Calculated properties

Task: estimate the LAK on r2SCAN geometries result for a Zn atom (bonded to 4 O; to 5 O without the defect; 3.02 Å from the defect) at interstitial H (charge -1; as a hydroxyl; nearest metals Zn at 2.4 Å, Zn at 2.5 Å, In at 2.9 Å, Zn at 3.0 Å and In at 3.1 Å) in indium zinc oxide (amorphous, 1 In per 2 Zn) (remark: such values missed their lab check; a learned potential made the glass; it may ionize in a larger cell; metals trap two of the electrons, and in HSE06 such forms are almost never as stable as charge +1; includes a lasting rearrangement of the glass).
Answer: ⁶⁷Zn quadrupole coupling constant (C_Q) 29.2 MHz

Task: estimate the r2SCAN result for a Zn atom (bonded to 4 O at 1.90 to 1.98 Å) in amorphous In-Ga-Zn oxide (In:Ga:Zn = 5:1:6) (defect-free, quenched sample 6) (remark: such values missed their lab check; a learned potential made the glass).
Answer: ⁶⁷Zn quadrupole coupling constant (C_Q) 18.3 MHz and asymmetry parameter of the nuclear quadrupole interaction 0.70

Task: estimate the LAK on r2SCAN geometries result for a Zn atom (bonded to 4 O; 2.30 Å from the defect) at an O vacancy holding one H (charge -1; as H on metal; the missing O was bonded to 1 In and 3 Zn; nearest metals Zn at 1.3 Å, In at 2.0 Å, Zn at 2.1 Å, Zn at 2.3 Å and Zn at 3.1 Å) in indium zinc oxide (amorphous, 1 In per 3 Zn) (remark: such values missed their lab check; a learned potential made the glass; it may ionize in a larger cell; metals trap two of the electrons, and in HSE06 such forms are almost never as stable as charge +1).
Answer: ⁶⁷Zn quadrupole coupling constant (C_Q) 25.9 MHz

Q: What does HSE06 on r2SCAN geometries give for a Zn atom (bonded to 4 O; 3.99 Å from the defect) at an O vacancy with one H 4.0 Å away (charge -1; as H on metal; the missing O was bonded to 1 Ga and 2 Zn; the metals nearest to the vacant site are Zn at 1.4 Å, Zn at 1.7 Å, Ga at 2.1 Å, Ga at 3.1 Å and Zn at 3.2 Å) in gallium zinc oxide (amorphous, 1 Ga per 2 Zn) (remark: such values missed their lab check; a learned potential made the glass; metals trap two of the electrons, and in HSE06 such forms are almost never as stable as charge +1)?
A: The ⁶⁷Zn quadrupole coupling constant (C_Q) is 22.6 MHz.

Q: What does r2SCAN give for a Zn atom (bonded to 4 O at 1.90 to 2.05 Å) in gallium zinc oxide (amorphous, 1 Ga per 5 Zn) (defect-free, melt-quenched sample 5) (remark: such values missed their lab check; a learned potential made the glass)?
A: The ⁶⁷Zn quadrupole coupling constant (C_Q) is 24.6 MHz and the asymmetry parameter of the nuclear quadrupole interaction is 0.41.

Task: estimate the r2SCAN result for a Zn atom (bonded to 5 O; 3.89 Å from the defect) at interstitial H (charge +1; as a hydroxyl; nearest metals Ga at 2.6 Å, In at 2.7 Å, In at 2.7 Å, Ga at 3.0 Å and Zn at 3.4 Å) in amorphous form of InGaZnO4 (remark: such values missed their lab check; a learned potential made the glass; includes a lasting rearrangement of the glass).
Answer: ⁶⁷Zn quadrupole coupling constant (C_Q) 20.5 MHz and asymmetry parameter of the nuclear quadrupole interaction 0.50

Q: What does LAK on r2SCAN geometries give for a Zn atom (bonded to 4 O; 2.99 Å from the defect) at interstitial H (charge -1; as H on metal; nearest metals In at 1.8 Å, Zn at 1.8 Å, Zn at 2.8 Å, Zn at 2.9 Å and Zn at 3.0 Å) in amorphous In-Zn oxide (In:Zn = 1:5) (remark: such values missed their lab check; a learned potential made the glass; usually not the lowest form at this charge)?
A: The ⁶⁷Zn quadrupole coupling constant (C_Q) is 19.3 MHz.

Q: What does HSE06 on r2SCAN geometries give for a Zn atom (bonded to 4 O at 1.93 to 2.03 Å) in amorphous In-Ga-Zn oxide (In:Ga:Zn = 2:1:3) (defect-free, quenched sample 5) (remark: such values missed their lab check; a learned potential made the glass)?
A: The ⁶⁷Zn quadrupole coupling constant (C_Q) is 15.7 MHz.

Task: estimate the HSE06 on r2SCAN geometries result for a Zn atom (with a share of the trapped electrons; neighbours O at 1.98, 2.04 and 2.13 Å; nearest metal Ga at 2.56 Å; 1.64 Å from the defect) at an O vacancy with one H 2.1 Å away (charge -1; as H on metal; the missing O was bonded to 1 Ga and 2 Zn; the metals nearest to the vacant site are Ga at 1.5 Å, Zn at 1.6 Å, Zn at 1.9 Å, Ga at 3.3 Å and Zn at 3.4 Å) in amorphous In-Ga-Zn-O (In:Ga:Zn = 1:1:4) (remark: such values missed their lab check; a learned potential made the glass; it may ionize in a larger cell; metals trap two of the electrons, and in HSE06 such forms are almost never as stable as charge +1).
Answer: ⁶⁷Zn quadrupole coupling constant (C_Q) -19.6 MHz and asymmetry parameter of the nuclear quadrupole interaction 0.78

Task: estimate the HSE06 on r2SCAN geometries result for a Zn atom (bonded to 4 O at 1.89 to 2.07 Å) in gallium zinc oxide (amorphous, 1 Ga per 1 Zn) (defect-free, melt-quenched sample 7) (remark: such values missed their lab check; a learned potential made the glass).
Answer: ⁶⁷Zn quadrupole coupling constant (C_Q) 24.2 MHz

Q: What does r2SCAN give for a Zn atom (bonded to 4 O; 3.76 Å from the defect) at an O vacancy with one H 2.1 Å away (charge -1; as H on metal; the missing O was bonded to 3 Ga; the metals nearest to the vacant site are Ga at 1.5 Å, Ga at 1.7 Å, Ga at 2.5 Å, Ga at 3.5 Å and Zn at 3.5 Å) in amorphous Ga-Zn oxide (Ga:Zn = 5:1) (remark: such values missed their lab check; a learned potential made the glass; metals trap two of the electrons)?
A: The ⁶⁷Zn quadrupole coupling constant (C_Q) is 28.3 MHz and the asymmetry parameter of the nuclear quadrupole interaction is 0.66.

Task: estimate the HSE06 on r2SCAN geometries result for a Zn atom (bonded to 4 O; 3.80 Å from the defect) at interstitial H (charge +1; as a hydroxyl; nearest metals Zn at 2.4 Å, Ga at 2.4 Å, In at 2.4 Å, In at 2.5 Å and Zn at 2.6 Å) in amorphous In-Ga-Zn-O (In:Ga:Zn = 5:1:3) (remark: such values missed their lab check; a learned potential made the glass).
Answer: ⁶⁷Zn quadrupole coupling constant (C_Q) -38.7 MHz